Computed values

[r2SCAN] Cs3VSe4 in Pnma, (110) surface (remark: perhaps lowered by a distortion): surface energy σ = 0.19 J/m²
[r2SCAN] V3W6Mo2 in C2/m, (80-1) surface: surface energy σ = 3.31 J/m²